Simulation summary

a Si dangling bond (backed by two N and one O) with Sb in place of the Si near the interface of SiO2 on Si3N4 (z = 0.7 Å into amorphous Si3N4, with z = 0 at interface 2) was studied in HISS (remark: one site in one model; shallow levels aren't counted), where its stable charge with the Fermi level at the VBM of amorphous Si3N4 equals 0.00 e and its stable charge with the Fermi level at the CBM of amorphous Si3N4 equals -2 e.

Within r2SCAN molecular dynamics, one impact of a neutral 15 eV Ar atom on fluorinated m-HfO2(-111) (18.3 F/nm²) (incident along the normal, aimed at a point 0.1 Å from the highest Hf atom, on a line that passes 0.54 Å from F 1.8 Å above the top and 0.10 Å from Hf at the top, slab at 0 K, at the moment of the greatest force on the projectile) (remark: one trajectory, not a mean) is found to have a force on the projectile of 17.7 eV/Å, a distance from the projectile to the nearest F atom of 1.71 Å and a depth of the projectile (below the host's highest atom, negative above it) of -3.17 Å.

layer of H adatoms on the Si-terminated (112) surface of tetragonal MoSi2 (1.24 nm² of surface per periodic cell) was studied in rev-vdW-DF2 (remark: the surface itself rearranges), where its work function (14.5 per nm²) equals 4.79 eV, its mean Bader charge per adsorbate (14.5 per nm²) equals -0.56 e, its work function (16.9 per nm²) equals 4.35 eV, its mean Bader charge per adsorbate (16.9 per nm²) equals -0.54 e, its work function (19.4 per nm²) equals 4.85 eV and its mean Bader charge per adsorbate (19.4 per nm²) equals -0.55 e.

single Fe atom on free-standing monolayer 1H-WSe2 with a single W vacancy (adsorbed state for incidence from below) was studied in r2SCAN+rVV10 (remark: this method missed its lab check), where its height above the sheet's mid-plane equals 0.00 Å.

Within r2SCAN-D4/SMD//B3LYP-D4, the aqueous cleavage of the Ge-O bond of GeF3-OSiH3 (a cluster model of SiGe's oxide) by HF (3 further explicit waters, etchant at 1 mol/L, an alternative to the lowest path found, associative path) (remark: this method missed its lab check; rough, as a constrained structure stands in for a saddle) is found to have a Gibbs energy barrier at 25 °C (largest rise from the reactants or any minimum reached first) of 42.1 kJ/mol.

Within scalar-relativistic r2SCAN, the Ge–Rh pair (neutral atoms, isolated) (lowest-energy state found, with respect to the isolated atoms) (remark: not checked against measurements) is found to have an interaction energy (0.7 Å apart) of 652.6 eV, an interaction energy (0.8 Å apart) of 397.0 eV, an interaction energy (0.9 Å apart) of 248.2 eV, an interaction energy (1 Å apart) of 156.4 eV, an interaction energy (1.1 Å apart) of 97.43 eV and an interaction energy (1.2 Å apart) of 59.02 eV.

Within hybrid DFT (HSE06), (Be, Ti)-codoped w-AlN with Be on 8.33% and Ti on 8.33% of cation sites (fully relaxed Al40Be4Ti4N48 supercell, one special quasi-random structure) (remark: the same calculation in r2SCAN+rVV10 missed its lab check) is found to have an electromechanical coupling kt² of 8.6 %.

Within r2SCAN on r2SCAN+rVV10 geometries, intact adsorbed HfCl4 on pristine Cu(111) (at a coverage of 1.14/nm²) is found to have a work function with the adsorbate of 5.21 eV.

Within r2SCAN+rVV10, monoclinic (P21/c) ZrO2 with Si on 3.12% of the cation sites (stress-free, one quasi-random Zr31SiO64 cell) is found to have a mean static permittivity (at fixed strain) of 19.2, a lowest principal static permittivity (at fixed strain) of 16.1, a middle principal static permittivity (at fixed strain) of 19.8 and a highest principal static permittivity (at fixed strain) of 21.7.

Within r2SCAN+rVV10, one Ir atom on free-standing monolayer 1T-HfS2 with one S vacancy in the upper face (where it lands from below) (remark: this method missed its lab check) is found to have a height above the sheet's mid-plane of -1.33 Å.

the gas-phase protolysis Co(tmeda)Cl2 + HCOOH → Co(tmeda)(HCOO)Cl + HCl (tmeda: tetramethylethylenediamine) was studied in PBE0-D3(BJ)//ωB97X-D3(BJ) (remark: the same calculation in ωB97M-V missed its lab check on transition metals' reaction enthalpies), where its reaction enthalpy at 298 K equals 33.3 kJ/mol.

Within LAK on r2SCAN geometries, an O atom (bonded to 1 In, 1 Ga and 2 Zn; 3.39 Å from the defect) at an O vacancy (charge +2; the missing O was bonded to 1 In and 3 Zn; nearest metals Zn at 1.8 Å, Zn at 2.7 Å, In at 3.1 Å, Zn at 3.5 Å and Ga at 3.6 Å) in amorphous In-Ga-Zn oxide (In:Ga:Zn = 2:1:2) (remark: such values missed their lab check; a learned potential made the glass; includes a lasting rearrangement of the glass; the sign means little, as η is near 1) is found to have a quadrupole coupling C_Q of ¹⁷O of -2.59 MHz.

Within DFT (PBEsol), randomly distributed substitutional Si on Ru sites in Ru [#194] (concentration of 12.0 per 100 host sites) is found to have a density of 11.7 g/cm³ and a volume change from the perfect crystal with as many sites (uncertain by 0.5 points or more) of -0.6 %.

Within r2SCAN+rVV10, an N atom (bonded to 2 H and C, and to Zr of the surface; donating an H bond to O) of intact adsorbed aniline on hydroxylated (-111) face of monoclinic-phase ZrO2 bearing 4.5 bridging OH groups per square nanometer (at a coverage of 0.75/nm²) (remark: a bond of the surface opens) is found to have a shortest bond length N-H of 1.02 Å, a longest bond length N-H of 1.04 Å, a bond length N-C of 1.42 Å, a bond length N-Zr (to the surface) of 2.44 Å, a hydrogen-bond length from H to its acceptor (donated to O) of 1.84 Å and a height above the adsorbate-free surface's top heavy atom of 0.7 Å.

Within DFT (r2SCAN), a Ga atom (bonded to 4 O and 1 H; to 5 O without the defect; 2.00 Å from the defect) at an O vacancy holding two H (charge +2; as one H on metal and a hydroxyl; the missing O was bonded to 1 In, 1 Ga and 2 Zn; nearest metals Zn at 1.7 Å, Ga at 2.0 Å, Zn at 2.1 Å, In at 3.0 Å and Ga at 3.4 Å) in amorphous phase of In-Ga-Zn-O with 3:1:2 cation stoichiometry (remark: such values missed their lab check; a learned potential made the glass; includes a lasting rearrangement of the glass) is found to have a quadrupole coupling C_Q of ⁷¹Ga of 21.5 MHz and a field-gradient asymmetry η of 0.50.

ZnEt2 adsorbed on hydroxylated wurtzite ZnO(0001), with 5.6 bridging OH per nm² (coverage 0.92 per nm², reacted: split into ZnC2H5 (on O) and C2H5 (on Zn), 1 Zn-C bond opened) was studied in HSE06-D3//r2SCAN+rVV10 (remark: not checked against measurements; the slab has an unscreened polarization field; other products may be lower), where its reactive adsorption energy from the gas (negative if exothermic) equals -2.00 eV.